Calculated properties

Task: estimate the DFT (PBE) result for Al3AsPSb in P3m1 (remark: doubtful: it includes the strain energy of another functional's geometry).
Answer: formation energy -0.37 eV/atom

Task: estimate the hybrid DFT (HSE06) result for ordered Sc0.5Al0.5N in P4/mmm.
Answer: calculated smallest direct gap 1.867 eV

Q: What does DFT (PBEsol) give for ordered W0.5Mo0.5O3 in Amm2 ([100]–[010] shear strain: +3.6%) (remark: doubtful)?
A: The calculated smallest direct gap is 1.274 eV.

Q: What does PET-OMAD-S (machine-learned potential) give for ordered BeSe0.25Te0.75 in P-4m2?
A: The lowest optical phonon at the zone centre (negative if imaginary) is 75.80 cm⁻¹.

Q: What does EAM (force field) give for CoNi3Pd2 in Amm2 (ε_biax = -2.4% in the (001) plane)?
A: The energy relative to the unstrained cell is 6.852 meV/atom and the mean in-plane stress, positive in tension is -3.965 GPa.

Q: What does PET-OMat-S (machine-learned potential) give for Al3AsP2 in P3m1?
A: The elastic constant C44 is 39.00 GPa, the Poisson's ratio (Hill average) is 0.258, the Vickers hardness (empirical estimate) is 6.699 GPa, the longitudinal speed of sound in a polycrystal is 6.998 km/s, the transverse speed of sound in a polycrystal is 3.999 km/s and the elastic Debye temperature is 474.1 K.

Task: estimate the DFT (PBEsol) result for cubic BTO ([110]–[001] shear strain: +1.5%).
Answer: energy relative to the unstrained cell 0.994 meV/atom and shear stress 1.894 GPa

Q: What does DFT (PBEsol) give for CoRh in P-6m2?
A: The net magnetic moment is 1.26 μB/atom.

Task: estimate the DFT-LDA result for anatase-type zirconium dioxide in I4_1/amd.
Answer: mean electron effective mass 0.59 m_e

Q: What does DFT (r2SCAN) give for K6S4Zn in P6_3mc?
A: The volume is 28.8 Å³/atom.

Q: What does optB88-vdW give for O2SeSnTi in Pmm2 (remark: doubtful: it relaxed to a cell whose proportions differ from the given one's by over 8%)?
A: The formation energy is -1.87 eV/atom.

Q: What does r2SCAN+D4 give for ordered CdS0.5Se0.5 in P4/mmm (ε = +1.6% along [001], all other strain components zero)?
A: The lowest optical phonon at the zone centre (negative if imaginary) is 42.99 cm⁻¹.

Task: estimate the HSE06+D3(BJ)-ATM result for 2H-YCuO2 in P63/mmc.
Answer: calculated smallest direct gap 4.239 eV

Measurements on ZrSe2 (P-3m1) find a density of 5.47 g/cm³.
Task: estimate the DFT (PBE) result for ZrSe2 in I-42d.
Answer: density 3.870 g/cm³, mean distance to the nearest neighbour 2.544 Å, lattice constant a 6.226 Å, lattice constant c 11.03 Å and mean distance from the Zr site to its 4 nearest neighbours 2.544 Å

Task: estimate the DFT (PBEsol) result for ordered In0.6Ga0.4P in R3m (ε = +1.5% along [11-20], all other strain components zero).
Answer: calculated band gap 0.55 eV

Task: estimate the DFT-LDA result for CoNiSi2 in P4/mmm (-1.2% biaxial strain in the (100) plane).
Answer: calculated band gap 0.00 eV